crystal	symmetry	system	theory	remark	substitution energy [eV]
MgLa₂Zn₃Al₄	C222	mercury dopant on an aluminum site (site 1 of 3), 1 in 12	WC	doubtful: it includes the strain energy of another functional's geometry	-0.05